Computed values

Within optB88-vdW//rev-vdW-DF2, RhO2(a) → RhO(a) + O(a) on the Rh(100) facet (remark: this method puts whole depositions too far uphill) is found to have a reaction energy with each species adsorbed separately of 0.12 eV. Within r2SCAN+rVV10, the band of the Si-O stretch of O bonded to Mo and Si (mixed with the Mo-O stretch of O bonded to Mo and Si; rock of CH3 bonded to C; one mode per cell) at the reacting site after the step O-MoCl4* + AlEt3 → O-MoEtCl3* + AlEt2Cl (earlier: MoCl5 binds at O-H and loses Cl as HCl) on α-cristobalite SiO2(101) with 4.9 single silanols per nm² (1.6 nm² cell) (remark: not checked against measurements; the product may have lower forms) is found to have a per-cell infrared absorption intensity for light polarized normal to the surface of 160 km/mol. an isolated slab with 6 metal-atom layers built from bulk ferroelectric Pca21 ZrO2 in the (111) orientation (polar axis c, with 1 × (OH⁻ added on the positive face and H⁺ added on the negative face), doped with 1 Sr for Zr and 1 O vacancy per 46 Å² cell, dopants in the outermost cation layer at the polarization's positive face) was studied in LDA on r2SCAN+rVV10 geometries (remark: not checked against measurements; includes a lasting rearrangement of the host), where its solution energy relative to rock-salt SrO and monoclinic ZrO2 equals -1.791 eV per Sr. Within CCSD(T)//ωB97X-D3(BJ), the gas-phase dissociative electron attachment e⁻ + Sn(NMe2)2 → Sn(NMe2)⁻ + NMe2 (remark: not checked against measurements) is found to have a thermodynamic threshold energy at 0 K of 1.96 eV. A defect pair of a Sn substitutional on Hf and a Sn substitutional on Hf (SnHf–SnHf) in baddeleyite-type hafnium oxide (in its lowest form at each charge) was studied in DD-r2SCAN (remark: not checked against measurements), where its lowest principal value of the force dipole tensor at defect charge q = 0 (positive when it dilates the crystal) equals -4.1 eV, its middle principal value of the elastic dipole tensor Pij at q = 0 (positive = expands the crystal) equals -1.9 eV and its largest principal value of the elastic dipole tensor in charge state 0 (positive for lattice expansion) equals 4.1 eV. Within r2SCAN+rVV10, holmium-doped tetragonal ZrO2 (space group P42/nmc) with Ho on 18.8% of its cation sites and compensating vacancies on 4.69% of its O sites (stress-free, one quasi-random Zr26Ho6O61 cell) (remark: not checked against measurements; nearer to cubic than to tetragonal) is found to have a shortest pseudocubic lattice parameter of 5.140 Å, an intermediate axis length of the pseudocubic unit cell of 5.143 Å and a maximum pseudocubic lattice parameter of 5.146 Å. Within HSE06 on r2SCAN geometries, a Ga atom (bonded to 4 O; 3.74 Å from the defect) at an O vacancy (charge 0; the missing O was bonded to 1 In, 1 Ga and 1 Zn; nearest metals Ga at 1.5 Å, In at 1.6 Å, Zn at 2.2 Å, Ga at 3.3 Å and Ga at 3.6 Å) in a-In–Ga–Zn–O with cation ratio In:Ga:Zn = 1:4:1 (remark: such values missed their lab check; a learned potential made the glass) is found to have a ⁷¹Ga quadrupolar coupling constant C_Q of 16.4 MHz. TiF2 adsorbed on Al-terminated γ-TiAl(110) precovered with 17.5 Al per nm² (1.37 nm² cell) was studied in r2SCAN+rVV10//rev-vdW-DF2 (remark: the same calculation in rev-vdW-DF2 missed its lab check on clean surfaces; the slab's lower magnetic state isn't used), where its formation energy E_f with respect to solid titanium and gaseous HF and H2 equals -3.80 eV. A defect pair of an interstitial H atom and a Ga substitutional on Si (H_i–Ga_Si) in 4H-silicon carbide (in its lowest form at each charge) was studied in DD-r2SCAN (remark: not checked against measurements), where its lowest principal value of the force dipole tensor at defect charge q = 0 (positive when it dilates the crystal) equals 6.9 eV, its middle principal value of the elastic dipole tensor Pij at q = 0 (positive = expands the crystal) equals 11.3 eV and its largest principal value of the elastic dipole tensor in charge state 0 (positive for lattice expansion) equals 14.5 eV. Within LAK with a full core hole on r2SCAN geometries, an O atom (neighbours Ga at 2.00 Å (which has 6 O), Ga at 2.01 Å (5 O), In at 2.09 Å (4 O), In at 2.36 Å (6 O)) in amorphous In-Ga oxide (In:Ga = 1:1) (defect-free, quenched sample 6, 1 eV broadening, energy scale calibrated to ZnO's measured peak) (remark: such values missed their lab check; a learned potential made the glass) is found to have a leading-edge position of the O K-edge XAS at σ_abs = 0.25 Mb of 531.77 eV, an O K-edge absorption centroid position in the 528–548 eV window of 538.34 eV, an O K-edge NEXAFS peak position (1st of 3) of 534.4 eV, a hν at the 2nd of 3 O K-edge absorption maxima of 537.1 eV and a hν at O K-edge XAS peak 3 of 3 of 541.9 eV. A defect pair of a vacancy on the O sublattice and an Y substitutional on Zr (VO–YZr) in baddeleyite (zirconia) (in its lowest form at each charge) was studied in HSE (remark: not checked against measurements), where its (0/−) charge transition level above the VBM equals 4.51 eV, its pressure coefficient of the energy separation from the VBM up to the (0/-1) level equals 3 meV/GPa and its linear pressure coefficient of E_CBM − ε(0/-1) equals -6 meV/GPa. Hf on Ge's site next to Si on Ge's site in alpha-quartz GeO2 (P3121) (charge +1, spin 1/2, about C1 symmetry, nucleus: Ge with 4 O at 1.73 to 1.76 Å, 3.48 Å from the atom with the most spin) was studied in HSE (remark: HSE06, which gave the structure, may spread the hole too far; the isotropic part lacks core polarization), where its isotropic hyperfine coupling A_iso of the ⁷³Ge nucleus equals 3.06 MHz and its uniaxial part (A∥ − A_iso)/2 of the Ge-73 hyperfine tensor equals -0.10 MHz. solid Co(phen)(acac)2 (molecular crystal, space group Pbcn, 4 formula units per primitive cell) was studied in rev-vdW-DF2, where its crystal density equals 1.487 g/cm³, its shortest lattice parameter equals 10.204 Å, its second largest of the lattice parameters a, b and c equals 12.377 Å and its lattice constant along the longest cell axis equals 15.464 Å. B trapped at a vacancy in zirconium (Zr) (P63/mmc, no. 194) (B next to 6 Zr) was studied in r²SCAN, where its B Bader charge equals -2.18 e and its QTAIM atomic basin volume of B equals 16.5 Å^3. An ordered monolayer of the carboxylic acid C12H24O2 (R-COOH → RCOO* + ½ H2, R = undecyl) on pristine Ag(111) (5.56 molecules per nm², 2 per cell) was studied in BEEF-vdW on rev-vdW-DF2 geometries (remark: not checked against measurements), where its monolayer formation energy per molecule from the uncoated substrate and the vapor (negative values favorable) equals -0.52 eV and its substrate workfunction (WF) before SAM deposition equals 4.65 eV. An O atom (bonded to 4 In; 2.93 Å from the defect) at an O vacancy with one H 2.1 Å away (charge -1; as H on metal; the missing O was bonded to 3 In; the metals nearest to the vacant site are In at 1.7 Å, In at 1.8 Å, In at 2.2 Å, In at 3.6 Å and In at 3.9 Å) in amorphous In-Zn mixed oxide with a molar In-to-Zn ratio of 5:1 was studied in r²SCAN (remark: such values missed their lab check; a learned potential made the glass; the structure isn't a minimum in HSE06; metals trap two of the electrons, and in HSE06 such forms are almost never as stable as charge +1), where its nuclear quadrupole coupling constant C_Q of ¹⁷O equals 1.72 MHz and its quadrupolar asymmetry equals 0.80. SiH3(NEt2) adsorbed on Si(111), with one H on each top Si atom (coverage 0.87 per nm², intact) was studied in HSE06-D3//r2SCAN+rVV10 (remark: not checked against measurements), where its E_slab+ads − E_slab − E_ads,free equals -0.51 eV. Within rev-vdW-DF2, the dissociation of adsorbed AlH(CH3)2 into adsorbed Al(CH3)2 and H on Al/Sc-terminated Al3Sc(111) at a preadsorbed Sc coverage of 10.3 nm⁻² (1.16 nm² cell) (remark: this method missed its lab check on clean surfaces' barriers) is found to have a transition-state energy relative to the gas-phase reactant of -2.53 eV. A C atom (bonded to 3 H and N; one of 2 alike) of intact adsorbed (3-dimethylaminopropyl)dimethylindium on pristine Cu(111) (coverage 1.14 per nm²) was studied in RPBE ΔSCF on r2SCAN+rVV10 geometries (remark: not checked against measurements; partly dissociated, with a bond stretched by over 18%; at best metastable, as a reacted form is lower), where its core-level C 1s binding-energy shift (relative to C bonded to 3 H and N in gaseous InMe2(dmp), after adding the adsorbate-free surface's work function) equals -1.70 eV. Within ωB97M-V/SMD//B3LYP-D4, aqueous-phase rupture of the Si–Ge linkage in SiH2(OH)-GeH3, a cluster mimicking SiGe, by HF2⁻ in the presence of NH4⁺ (3 further explicit waters, etchant at 1 mol/L, its parts already together, associative path) (remark: this method missed its lab check) is found to have a G(product complex) − G(separated reactants) at 25 °C of -95.3 kJ/mol. An O atom (bonded to 2 Ga and 1 Zn at 1.81 to 2.05 Å) in a-In–Ga–Zn–O with cation ratio In:Ga:Zn = 2:1:3 (defect-free, quenched sample 5) was studied in LAK on r2SCAN geometries (remark: such values missed their lab check; a learned potential made the glass), where its nuclear quadrupole coupling constant C_Q of ¹⁷O equals 4.23 MHz. Within r2SCAN with semicore states, a Ga atom (bonded to 4 O at 1.82 to 1.91 Å) in a-In–Ga–Zn–O with cation ratio In:Ga:Zn = 3:2:1 (defect-free, quenched sample 5) (remark: such values missed their lab check; a learned potential made the glass) is found to have a ⁷¹Ga quadrupolar coupling constant C_Q of -18.9 MHz. O on S's site next to Ti on Mo's site in 2H-MoS2 (P63/mmc) (2H polytype, at the measured lattice, charge 0, atom: Mo with 1 O at 2.05 Å and 5 S at 2.39 to 2.41 Å, 2.0 Å from the defect) was studied in r²SCAN, where its ground-state Bader charge of Mo equals 1.39 e and its Bader charge difference Δq of Mo (defective minus pristine crystal) equals 0.13 e. Within r2SCAN with a full core hole, an O atom (neighbours Ga at 1.89 Å (which has 4 O), Ga at 1.94 Å (5 O), Zn at 1.99 Å (3 O), Zn at 2.18 Å (4 O); 2.5 Å from the defect) at an O vacancy (charge 0; the missing O was bonded to 1 Ga and 3 Zn; nearest metals Zn at 1.5 Å, Ga at 1.7 Å, Zn at 1.8 Å, Zn at 2.5 Å and Ga at 3.3 Å) in amorphous Ga-Zn mixed oxide with a molar Ga-to-Zn ratio of 1:1 (remark: such values missed their lab check; a learned potential made the glass) is found to have a defect-induced shift of the same atom's O K-edge onset of -0.01 eV and a change in oxygen K-edge X-ray absorption centroid energy from that of the same atom without the defect of 0.02 eV.